With transition-state theory on RPBE//r²SCAN+rVV10, we obtain for the etch step (*Si)2(*SiH)SiH + NF2(g) → (*Si)2(*SiH)Si• + NHF2(g) (NF2• taking H) on (2×1)-reconstructed Si(100) surface with each dimer atom capped by a single H (1.18 nm² supercell) (remark: r2SCAN+rVV10 missed its lab check on barriers; semilocal DFT tends to lower or remove radicals' barriers) a log10 of the reaction rate per free site in s⁻¹ from the gas phase at 1 Torr and 25 °C of -6.0, a log10 of the reaction rate per free site in s⁻¹ from the gas phase at 1 Torr and 250 °C of -2.3 and a log10 of the reaction rate per free site in s⁻¹ from the gas phase at 1 Torr and 600 °C of -0.1.
With transition-state theory on RPBE//r²SCAN+rVV10, we obtain for the etch step (*O)2SiF2 + ClF3(g) → (*O)SiF3 + *OClF2 (ClF3 breaking the Si-O back bond) on α-quartz SiO2(0001) with 9.7 F per nm² (surface unit cell of 1.44 nm²) (remark: r2SCAN+rVV10 missed its lab check on barriers; a lower path may exist) a log10 of the reaction rate per free site (s⁻¹) from the gas at 1 Torr and 25 °C of -40.9, a log10 of the reaction rate per free site (s⁻¹) from the gas at 1 Torr and 250 °C of -23.4 and a log10 of the reaction rate per free site (s⁻¹) from the gas at 1 Torr and 600 °C of -14.0.
Calculations on the reaction N-InMe2* + NH3 → N-InMe(NH2)* + CH4 (co-reactant's ligand exchange; following N-H* + InMe3 → N-InMe2* + CH4; the grafted In is bonded to one N and two NH2 of the surface) on β-Si$_{3}$N$_{4}$(0001), surface coverage 6.0 NH$_{2}$ nm⁻² and 6.0 NH nm⁻² (surface cell area 1.50 nm²) with transition-state theory on RPBE//r²SCAN+rVV10 (remark: r2SCAN+rVV10 missed its lab check on barriers) yield a log10 of the reaction rate per free site in s⁻¹ from the gas at 1 Torr and 100 °C of -14.8, a log10 of the reaction rate per free site in s⁻¹ from the gas at 1 Torr and 200 °C of -11.1, a log10 of the reaction rate per free site in s⁻¹ from the gas at 1 Torr and 300 °C of -8.7 and a log10 of the reaction rate per free site in s⁻¹ from the gas at 1 Torr and 400 °C of -7.0.
With transition-state theory on rev-vdW-DF2//r²SCAN+rVV10, we obtain for the reaction SiH4(g) → SiH3* + H* (dissociative adsorption) at two neighbouring rebonded atoms at a step's foot (bare Ge and bare Ge) on stepped Si(001)-(2×1) with rebonded SB steps, H-terminated except at the reaction site (surface cell area 4.73 nm²) (remark: r2SCAN+rVV10 missed its lab check on barriers) a log10 of the reaction rate per free site in s⁻¹ from the gas at 1 Torr and 600 °C of 4.7, a log10 of the reaction rate per free site in s⁻¹ from the gas at 1 Torr and 800 °C of 4.5, a log10 of the reaction rate per free site in s⁻¹ from the gas at 1 Torr and 1000 °C of 4.4, a log10 k$_{ads}$→TS (k in s⁻¹) at 400 °C of 10.9, a log10 k$_{ads}$→TS (k in s⁻¹) at 600 °C of 11.1 and a log10 k$_{ads}$→TS (k in s⁻¹) at 800 °C of 11.3.
With transition-state theory on rev-vdW-DF2//r²SCAN+rVV10, we obtain for the ligand transfer F* + SiCl2(CH3)2 → Cl* + SiFCl(CH3)2, which hands Cl to a top Al atom (originally bonded to 5 F) on 5-coordinate surface site on α-AlF$_{3}$(01$\bar{1}$2) (surface unit cell of 1.92 nm²) (remark: r2SCAN+rVV10 missed its lab check on barriers; the products lie above the transition state) a log10 of the reaction rate per free site (s⁻¹) from the gas at 1 Torr and 250 °C of 3.8, a log10 of the reaction rate per free site (s⁻¹) from the gas at 1 Torr and 350 °C of 3.2, a log10 k$_{ads}$→TS (s⁻¹) at 150 °C, adsorbed state as reactant of 7.7, a log10 k$_{ads}$→TS (s⁻¹) at 250 °C, adsorbed state as reactant of 8.5 and a log10 k$_{ads}$→TS (s⁻¹) at 350 °C, adsorbed state as reactant of 9.1.
Calculations on the reaction O-MoF5* + H2O → O-MoF4(OH)* + HF (co-reactant's ligand exchange; following O-H* + MoF6 → O-MoF5* + HF; the grafted Mo is bonded to two O of the surface) on m-HfO$_{2}$($\bar{1}$11) surface with mixed hydroxylation, 2.3 bridging and 2.3 terminal OH per nm² (surface cell area 1.31 nm²) with transition-state theory on ωB97M-V//r²SCAN+rVV10 (remark: r2SCAN+rVV10 missed its lab check on barriers; a higher saddle may lie on the way; the barrier may be largely the molecule's release from another site; the reference surface relaxed to a lower form) yield a log10 of the reaction rate per free site in s⁻¹ from the gas at 1 Torr and 400 °C of -3.3, a log10 k$_{ads}$→TS (k in s⁻¹) at 100 °C of -13.4, a log10 k$_{ads}$→TS (k in s⁻¹) at 200 °C of -7.9, a log10 k$_{ads}$→TS (k in s⁻¹) at 300 °C of -4.3 and a log10 k$_{ads}$→TS (k in s⁻¹) at 400 °C of -1.7.
Calculations on the reaction Si3H8(g) + H* → SiH3* + Si2H6(g) (exchange with a surface group; the two bonds swap partners) at a surface Ge atom on H-terminated Ge(110) (surface cell area 1.36 nm²) with transition-state theory on r²SCAN+rVV10 (remark: not checked against measurements; a lower path may exist) yield a log10 of the reaction rate per free site in s⁻¹ from the gas at 1 Torr and 300 °C of -15.3, a log10 of the reaction rate per free site in s⁻¹ from the gas at 1 Torr and 400 °C of -12.8, a log10 of the reaction rate per free site in s⁻¹ from the gas at 1 Torr and 500 °C of -11.0, a log10 k$_{ads}$→TS (k in s⁻¹) at 300 °C of -6.3, a log10 k$_{ads}$→TS (k in s⁻¹) at 400 °C of -3.6 and a log10 k$_{ads}$→TS (k in s⁻¹) at 500 °C of -1.5.